Computed values

## KMn5Cl12 (P21/m)
r2SCAN+U+rVV10 results
nearest neighbours (Mn–Cl): 2.39 Å
nearest neighbours (K–Cl): 2.87 Å

## Co2AuAl3 (P4/mmm)
DFT-r2SCAN results
nearest neighbours (Co–Al): 2.44 Å
nearest neighbours (Au–Al): 2.74 Å

## B2TeO5 (C2/c)
r2SCAN+rVV10 results
nearest neighbours (B–O): 1.35 Å
nearest neighbours (Te–O): 1.93 Å

## LiSrLa7Co2O16 (P1)
r2SCAN+U results
nearest neighbours (Co–O): 1.82 Å
nearest neighbours (Li–O): 1.94 Å
nearest neighbours (La–O): 2.27 Å
nearest neighbours (Sr–O): 2.57 Å

## ScCoAs (P-62m)
DFT-r2SCAN results
nearest neighbours (Co–As): 2.45 Å
nearest neighbours (Sc–As): 2.67 Å

## RbGaSnTe3 (Cmcm)
r2SCAN+rVV10 results
nearest neighbours (Ga–Te): 2.60 Å
nearest neighbours (Sn–Te): 3.09 Å
nearest neighbours (Rb–Te): 3.69 Å

## CaTaNi10 (Pmmm)
DFT-r2SCAN results
nearest neighbours (Ni–Ni): 2.29 Å
nearest neighbours (Ta–Ni): 2.59 Å
nearest neighbours (Ca–Ni): 2.80 Å

## Ba2MnTiO6 (Fm-3m)
r2SCAN+U results
nearest neighbours (Mn–O): 1.95 Å
nearest neighbours (Ti–O): 2.00 Å
nearest neighbours (Ba–O): 2.79 Å

## Ba2Ni3Fe8Sb2O22 (C2/m)
r2SCAN+U results
nearest neighbours (Fe–O): 1.89 Å
nearest neighbours (Ni–O): 1.90 Å
nearest neighbours (Sb–O): 1.96 Å
nearest neighbours (Ba–O): 2.85 Å

## Sc2FeSi2 (C2/m)
DFT-r2SCAN results
nearest neighbours (Fe–Si): 2.29 Å
nearest neighbours (Sc–Si): 2.75 Å

## RhPd5Pt6 (Immm)
DFT-r2SCAN results
nearest neighbours (Pd–Pd): 2.75 Å
nearest neighbours (Pt–Pt): 2.75 Å
nearest neighbours (Rh–Pd): 2.75 Å

## Tl6I5F (C2/m)
r2SCAN+rVV10 results
nearest neighbours (Tl–F): 2.71 Å
nearest neighbours (Tl–I): 3.36 Å

## CuAs2Te (C2/m)
DFT-r2SCAN results
nearest neighbours (As–As): 2.49 Å
nearest neighbours (Cu–As): 2.51 Å
nearest neighbours (Cu–Te): 2.77 Å

## MgMnGe2O6 (P21/c)
r2SCAN+U results
nearest neighbours (Ge–O): 1.71 Å
nearest neighbours (Mg–O): 1.99 Å
nearest neighbours (Mn–O): 2.09 Å

## Ta2NiAl3 (R-3m)
DFT-r2SCAN results
nearest neighbours (Ni–Al): 2.45 Å
nearest neighbours (Ta–Ta): 2.88 Å

## Tl3Bi3PuS8 (R-3m)
r2SCAN+rVV10 results
nearest neighbours (Pu–S): 2.71 Å
nearest neighbours (Bi–S): 2.82 Å
nearest neighbours (Tl–S): 3.17 Å